Simulation summary

crystal, case, functional, remark, result
clean Mo(110) surface, "reaction Mo(cht)(CO)3 → Mo(cht)(CO)2* + CO* (Mo(cht)(CO)3 = tricarbonyl(cycloheptatriene)molybdenum) at a full inhibitor layer of 3-hexyne (bound by hexyne → C6H9* + ½ H2; 3.3 per nm²), 1.54 nm² supercell", rev-vdW-DF2//r²SCAN+rVV10, not checked against measurements, reaction energy (from the separated reactants to the adsorbed products) -0.13 eV
Langmuir–Hinshelwood step cyclo[CH(O)CHCHCHCHCH](a) + O(a) → cyclo[CCH(O)CHCHCHCH](a) + OH(a) over Ru(10-11), -, r²SCAN+rVV10//rev-vdW-DF2, not checked against measurements, reaction energy (each species adsorbed separately) 0.65 eV
the reaction CH3CHNHCH3* → CH3CNHCH3* + H* on Rh(111), -, optB88-vdW//rev-vdW-DF2, not checked against measurements, reaction energy (each species adsorbed separately) -0.09 eV
decomposition of surface-bound NHNH to 2 surface-bound NH fragments on the Cu(111) facet, -, r²SCAN+rVV10//rev-vdW-DF2, not checked against measurements, reaction energy (each species adsorbed separately) -1.15 eV
amorphous SiO2 surface with an OH density of 4.1 nm⁻², "reaction O-H* + Ru(tmm)(CO)3 → O-Ru(CO)3(tmm·H)* (Ru(tmm)(CO)3 = tricarbonyl(trimethylenemethane)ruthenium) at a full inhibitor layer of methanesulfonic acid (bound by MeSO3H + OH* → CH3SO3* + H2O; 3.4 per nm²), less one molecule per cell,, 1.45 nm² supercell", rev-vdW-DF2//r²SCAN+rVV10, not checked against measurements; one patch of a glass that a learned potential made; the slab has a lower form, reaction energy (from the separated reactants to the adsorbed products) 0.12 eV
CH3CH(ads) → CH2CH(ads) + H(ads) on Si-terminated tetragonal MoSi2(112), -, r²SCAN+rVV10//rev-vdW-DF2, not checked against measurements, reaction energy (each species adsorbed separately) 0.05 eV
surface reaction cyclo[CH(SiCl)CHCHCHCH](ads) → Cp(ads) + SiCl(ads) on Si-terminated C49-TiSi2(021) (a < c < b setting), -, rev-vdW-DF2, not checked against measurements, reaction energy (each species adsorbed separately) -0.06 eV
"cleavage of chlorine from surface-bound SiCl3, with SiCl2 and Cl both staying adsorbed, on CoSi2(111) terminated by silicon", -, optB88-vdW//rev-vdW-DF2, not checked against measurements, reaction energy (each species adsorbed separately) 0.15 eV
amorphous HfO2 with 6.7 OH per nm², "reaction OH* + Hhfac → hfac* + H2O (Hhfac = hexafluoroacetylacetone (enol)), 1.19 nm² cell", rev-vdW-DF2//r²SCAN+rVV10, not checked against measurements; one patch of a glass that a learned potential made, "reaction energy (from the separated reactants to the separated products, with the surface annealed) -0.73 eV"
β-Si3N4(0001) with 6.0 × 10¹⁴ cm⁻² OH and 6.0 × 10¹⁴ cm⁻² NH, "reaction N-H* + RuCp2 → N-Ru(C5H5)* + CpH (RuCp2 = bis(cyclopentadienyl)ruthenium), 1.50 nm² supercell", HSE06-D3(BJ)//r²SCAN+rVV10, not checked against measurements; a structure isn't fully relaxed; the slab has a lower form, reaction energy (from the separated reactants to the adsorbed products) 1.78 eV; reaction energy (from the separated reactants to the separated products) 2.16 eV; desorption energy of the gaseous product 0.38 eV
the reaction N2H4* + F* → NH2NH* + HF* on Ir(111), -, RPBE//rev-vdW-DF2, not checked against measurements, reaction energy (each species adsorbed separately) -0.39 eV
elementary step BH2Br* + * → BHBr* + H* on W(110), -, RPBE//rev-vdW-DF2, not checked against measurements, reaction energy (each species adsorbed separately) -0.12 eV
the reaction CuH* + H* → Cu* + H2* on Al-terminated θ-CuAl2(001), -, RPBE//rev-vdW-DF2, this method puts whole depositions too far uphill; the surface itself rearranges, reaction energy (each species adsorbed separately) 0.39 eV